First-principles data

Fe adatom on a free-standing 1T-HfSe₂ monolayer with a nearest-neighbour Se divacancy across the layer, one vacancy in the top and one in the bottom face by r²SCAN+rVV10 (remark: this method missed its lab check; the empty opening is metastable) => binding energy (at its deepest site, against the free atom, positive if bound) 4.19 eV, energy relative to the free atom (at the transition state for passing through) -3.01 eV, energy relative to bulk Fe (at its deepest site) 0.69 eV, energy relative to bulk Fe (at the transition state for passing through) 1.87 eV, energy relative to an adatom on the pristine sheet (at its deepest site) -0.84 eV, energy relative to an adatom on the pristine sheet (at the transition state for passing through) 0.34 eV
one V atom on free-standing graphene with a divacancy by rev-vdW-DF2 on r²SCAN+rVV10 geometries (remark: the same calculation in r2SCAN+rVV10 missed its lab check) => binding energy (at its deepest site, against the free atom, positive if bound) 6.59 eV, energy relative to the free atom (at the transition state for passing through) -5.61 eV, energy relative to an adatom on the pristine sheet (at its deepest site) -5.32 eV, energy relative to an adatom on the pristine sheet (at the transition state for passing through) -4.34 eV
one scandium atom on an unsupported, defect-free monolayer of 1H-MoTe₂ by HSE06+rVV10 on r²SCAN+rVV10 geometries (remark: the same calculation in r2SCAN+rVV10 missed its lab check) => binding energy (at its deepest site, against the free atom, positive if bound) 3.90 eV, energy relative to the free atom (at the transition state for passing through) -1.08 eV
Ta (Im3̄m), H_i-N_i defect pair, pair at 2.57 Å in a cell of 108 lattice sites, bridged by 2 host atoms, 4 Ta in the first shell of H, 6 in that of N by r²SCAN (remark: not checked against measurements) => binding energy (positive if they attract) -0.081 eV
one Br atom on free-standing monolayer h-BN with a four-atom hole (one N and its three neighbours) whose 6 rim atoms are replaced by O by rev-vdW-DF2 on r²SCAN+rVV10 geometries (remark: barely checked against measurements; a site away from the opening is lower) => binding energy (at its deepest site, against the free atom, positive if bound) 0.34 eV, energy relative to ½ Br2 (at its deepest site) 0.89 eV, energy relative to an adatom on the pristine sheet (at its deepest site) 0.24 eV
one Ag atom on free-standing monolayer h-BN with a 21.8° tilt boundary of pentagons and heptagons, with B-B bonds by RPBE on r²SCAN+rVV10 geometries (remark: the same calculation in r2SCAN+rVV10 missed its lab check) => binding energy (at its deepest site, against the free atom, positive if bound) 0.22 eV, energy relative to the free atom (at the transition state for passing through) 5.32 eV, energy relative to an adatom on the pristine sheet (at its deepest site) -0.44 eV, energy relative to an adatom on the pristine sheet (at the transition state for passing through) 5.10 eV
one Ir atom on free-standing graphene with a single C vacancy whose 3 rim atoms are replaced by N by r²SCAN+rVV10 (remark: this method missed its lab check) => binding energy (at its deepest site, against the free atom, positive if bound) 4.12 eV, energy relative to the free atom (at the transition state for passing through) -1.89 eV, energy relative to bulk Ir (at its deepest site) 3.46 eV, energy relative to bulk Ir (at the transition state for passing through) 5.69 eV, energy relative to an adatom on the pristine sheet (at its deepest site) -2.93 eV, energy relative to an adatom on the pristine sheet (at the transition state for passing through) -0.70 eV
individual Na atom on a free-standing 1H-MoS₂ membrane with a hole of one Mo atom and the six S atoms bonded to it by rev-vdW-DF2 on r²SCAN+rVV10 geometries (remark: the same calculation in r2SCAN+rVV10 missed its lab check; the empty opening is metastable) => binding energy (at its deepest site, against the free atom, positive if bound) 2.94 eV, energy relative to the free atom (at the transition state for passing through) -2.51 eV, energy relative to an adatom on the pristine sheet (at its deepest site) -1.75 eV, energy relative to an adatom on the pristine sheet (at the transition state for passing through) -1.32 eV
one Ru atom on a substrate-free 1H-NbS₂ single layer with an isolated S vacancy in the upper atomic plane of S by r²SCAN+rVV10 on rev-vdW-DF2 geometries (remark: this method missed its lab check; noisy, as this method makes the sheet falsely magnetic) => binding energy (at its deepest site, against the free atom, positive if bound) 5.30 eV, energy relative to the free atom (at the transition state for passing through) -3.22 eV, energy relative to an adatom on the pristine sheet (at its deepest site) -0.77 eV, energy relative to an adatom on the pristine sheet (at the transition state for passing through) 1.31 eV
Cu (Fm3̄m), Si_Cu–Cl_Cu defect pair, 108-site cell, d_pair = 4.53 Å, site-to-site distance 4.37 Å, 2 host neighbors in common by r²SCAN (remark: this method missed its lab check on indium's pairs in Cu and Ag) => binding energy (positive if they attract) -0.047 eV
one Fe atom on an unsupported 1H-MoS₂ monolayer in which a single Mo is replaced with Re by HSE06+rVV10 on r²SCAN+rVV10 geometries (remark: the same calculation in r2SCAN+rVV10 missed its lab check) => binding energy (at its deepest site, against the free atom, positive if bound) 1.19 eV, energy relative to the free atom (at the transition state for passing through) 0.63 eV, energy relative to an adatom on the pristine sheet (at its deepest site) -0.15 eV, energy relative to an adatom on the pristine sheet (at the transition state for passing through) 1.67 eV
single Zn atom on freestanding monolayer 1H-MoS₂ with an O_S substitutional defect in the upper face by r²SCAN+rVV10 (remark: this method missed its lab check) => binding energy (at its deepest site, against the free atom, positive if bound) 0.40 eV, energy relative to the free atom (at the transition state for passing through) 4.80 eV, energy relative to bulk Zn (at its deepest site) 1.29 eV, energy relative to bulk Zn (at the transition state for passing through) 6.49 eV, energy relative to an adatom on the pristine sheet (at its deepest site) -0.20 eV, energy relative to an adatom on the pristine sheet (at the transition state for passing through) 4.99 eV
single Cr adatom on a free-standing pristine 1T-TiS₂ monolayer by RPBE on r²SCAN+rVV10 geometries (remark: the same calculation in r2SCAN+rVV10 missed its lab check) => binding energy (at its deepest site, against the free atom, positive if bound) 2.90 eV, energy relative to the free atom (at the transition state for passing through) -1.05 eV
one Re atom on free-standing monolayer h-BN with a six-atom hole (one ring) by HSE06+rVV10 on r²SCAN+rVV10 geometries (remark: the same calculation in r2SCAN+rVV10 missed its lab check; a second code binds it more weakly) => binding energy (at its deepest site, against the free atom, positive if bound) 6.17 eV
single Zn atom on freestanding pristine monolayer GaSe by rev-vdW-DF2 on r²SCAN+rVV10 geometries (remark: the same calculation in r2SCAN+rVV10 missed its lab check) => binding energy (at its deepest site, against the free atom, positive if bound) 0.11 eV, energy relative to the free atom (at the transition state for passing through) 2.07 eV
Sb adatom on a free-standing graphene sheet with a C monovacancy edged by 3 N dopants, one on each rim site by HSE06+rVV10 on r²SCAN+rVV10 geometries (remark: the same calculation in r2SCAN+rVV10 missed its lab check) => binding energy (at its deepest site, against the free atom, positive if bound) 2.49 eV, energy relative to the free atom (at the transition state for passing through) 2.07 eV, energy relative to an adatom on the pristine sheet (at its deepest site) -2.30 eV, energy relative to an adatom on the pristine sheet (at the transition state for passing through) 2.26 eV
one Au atom on free-standing monolayer 1H-TaS2 with two S vacancies, one in each face and as close as they can be by RPBE on rev-vdW-DF2 geometries (remark: the same calculation in r2SCAN+rVV10 missed its lab check) => binding energy (at its deepest site, against the free atom, positive if bound) 3.01 eV, energy relative to the free atom (at the transition state for passing through) -1.66 eV, energy relative to an adatom on the pristine sheet (at its deepest site) -2.08 eV, energy relative to an adatom on the pristine sheet (at the transition state for passing through) -0.73 eV
one Hf atom on free-standing monolayer 1T-SnS2 with two S vacancies, one in each face and as close as they can be by r²SCAN+rVV10 (remark: this method missed its lab check; a lower state that displaces an atom of the sheet isn't counted) => binding energy (at its deepest site, against the free atom, positive if bound) 7.88 eV, energy relative to bulk Hf (at its deepest site) -1.19 eV, energy relative to an adatom on the pristine sheet (at its deepest site) -1.28 eV
one In atom on a substrate-free 1H-WSe₂ single layer with an isolated Se vacancy in the upper atomic plane of Se by RPBE on r²SCAN+rVV10 geometries (remark: the same calculation in r2SCAN+rVV10 missed its lab check) => binding energy (at its deepest site, against the free atom, positive if bound) 1.44 eV, energy relative to the free atom (at the transition state for passing through) 4.72 eV, energy relative to an adatom on the pristine sheet (at its deepest site) -1.34 eV, energy relative to an adatom on the pristine sheet (at the transition state for passing through) 4.82 eV
one Ca atom on suspended graphene bearing a triple-vacancy defect by HSE06+rVV10 on r²SCAN+rVV10 geometries (remark: the same calculation in r2SCAN+rVV10 missed its lab check) => binding energy (at its deepest site, against the free atom, positive if bound) 4.62 eV, energy relative to the free atom (at the transition state for passing through) -2.57 eV, energy relative to an adatom on the pristine sheet (at its deepest site) -3.72 eV, energy relative to an adatom on the pristine sheet (at the transition state for passing through) -1.67 eV
one Bi adatom on free-standing graphene with a ring vacancy, i.e. six atoms of one hexagon missing by rev-vdW-DF2 on r²SCAN+rVV10 geometries (remark: the same calculation in r2SCAN+rVV10 missed its lab check) => binding energy (at its deepest site, against the free atom, positive if bound) 6.19 eV, energy relative to an adatom on the pristine sheet (at its deepest site) -6.01 eV
single Y adatom on a free-standing pristine 1T-HfSe₂ monolayer by rev-vdW-DF2 on r²SCAN+rVV10 geometries (remark: the same calculation in r2SCAN+rVV10 missed its lab check; may not be converged) => binding energy (at its deepest site, against the free atom, positive if bound) 4.35 eV, energy relative to the free atom (at the transition state for passing through) -1.93 eV
single Bi atom on freestanding pristine monolayer InSe by rev-vdW-DF2 on r²SCAN+rVV10 geometries (remark: the same calculation in r2SCAN+rVV10 missed its lab check) => binding energy (at its deepest site, against the free atom, positive if bound) 0.36 eV, energy relative to the free atom (at the transition state for passing through) 0.95 eV
lone copper atom on a free-standing one-layer 1H-WS₂ membrane with one vacant S column (two S atoms missing) by RPBE on r²SCAN+rVV10 geometries (remark: the same calculation in r2SCAN+rVV10 missed its lab check) => binding energy (at its deepest site, against the free atom, positive if bound) 1.89 eV, energy relative to the free atom (at the transition state for passing through) 2.05 eV, energy relative to an adatom on the pristine sheet (at its deepest site) -1.35 eV, energy relative to an adatom on the pristine sheet (at the transition state for passing through) 2.58 eV
one Ag atom on free-standing monolayer 1T-PtS2 with one S vacancy in the upper face by HSE06+rVV10 on r²SCAN+rVV10 geometries (remark: the same calculation in r2SCAN+rVV10 missed its lab check) => binding energy (at its deepest site, against the free atom, positive if bound) 2.71 eV, energy relative to the free atom (at the transition state for passing through) 0.55 eV, energy relative to an adatom on the pristine sheet (at its deepest site) -1.51 eV, energy relative to an adatom on the pristine sheet (at the transition state for passing through) 1.75 eV
one Ni atom on free-standing monolayer 1H-WS2 with two neighbouring empty S columns by HSE06+rVV10 on r²SCAN+rVV10 geometries (remark: the same calculation in r2SCAN+rVV10 missed its lab check) => binding energy (at its deepest site, against the free atom, positive if bound) 3.45 eV, energy relative to the free atom (at the transition state for passing through) -1.23 eV, energy relative to an adatom on the pristine sheet (at its deepest site) -1.36 eV, energy relative to an adatom on the pristine sheet (at the transition state for passing through) 0.86 eV
Fe adatom on a free-standing 1T-ZrS₂ monolayer with a nearest-neighbour S divacancy across the layer, one vacancy in the top and one in the bottom face by r²SCAN+rVV10 (remark: this method missed its lab check; the empty opening is metastable) => binding energy (at its deepest site, against the free atom, positive if bound) 4.07 eV, energy relative to the free atom (at the transition state for passing through) -2.53 eV, energy relative to bulk Fe (at its deepest site) 0.81 eV, energy relative to bulk Fe (at the transition state for passing through) 2.35 eV, energy relative to an adatom on the pristine sheet (at its deepest site) -0.10 eV, energy relative to an adatom on the pristine sheet (at the transition state for passing through) 1.44 eV
one Ru adatom on unsupported graphene with one missing C atom, under 6% biaxial tension by RPBE on r²SCAN+rVV10 geometries (remark: the same calculation in r2SCAN+rVV10 missed its lab check) => binding energy (at its deepest site, against the free atom, positive if bound) 9.14 eV, energy relative to the free atom (at the transition state for passing through) -7.40 eV, energy relative to an adatom on the pristine sheet (at its deepest site) -7.46 eV, energy relative to an adatom on the pristine sheet (at the transition state for passing through) -5.72 eV
single Ta adatom on a free-standing pristine 1T-ZrS₂ monolayer by HSE06+rVV10 on r²SCAN+rVV10 geometries (remark: the same calculation in r2SCAN+rVV10 missed its lab check; may not be converged) => binding energy (at its deepest site, against the free atom, positive if bound) 5.67 eV, energy relative to the free atom (at the transition state for passing through) -3.78 eV
one In atom on free-standing monolayer GaSe with one Se vacancy in the upper face by RPBE on r²SCAN+rVV10 geometries (remark: the same calculation in r2SCAN+rVV10 missed its lab check) => binding energy (at its deepest site, against the free atom, positive if bound) 1.31 eV, energy relative to the free atom (at the transition state for passing through) 1.21 eV, energy relative to an adatom on the pristine sheet (at its deepest site) -0.87 eV, energy relative to an adatom on the pristine sheet (at the transition state for passing through) 1.64 eV
one Sc atom on free-standing monolayer 1H-WSe2 with one Se vacancy in the upper face by rev-vdW-DF2 on r²SCAN+rVV10 geometries (remark: the same calculation in r2SCAN+rVV10 missed its lab check) => binding energy (at its deepest site, against the free atom, positive if bound) 4.67 eV, energy relative to the free atom (at the transition state for passing through) -0.38 eV, energy relative to an adatom on the pristine sheet (at its deepest site) -3.18 eV, energy relative to an adatom on the pristine sheet (at the transition state for passing through) 1.11 eV
In on free-standing 1L h-BN with a V_B whose 3 under-coordinated rim atoms are replaced by O by HSE06+rVV10 on r²SCAN+rVV10 geometries (remark: the same calculation in r2SCAN+rVV10 missed its lab check) => binding energy (at its deepest site, against the free atom, positive if bound) 0.43 eV, energy relative to the free atom (at the transition state for passing through) 4.56 eV, energy relative to an adatom on the pristine sheet (at its deepest site) -0.13 eV, energy relative to an adatom on the pristine sheet (at the transition state for passing through) 4.87 eV